Simulation summary

BaPbH₆ (R-3m, #166), external pressure of 8 GPa / DFT-PBEsol / volumetric change: -15.26 %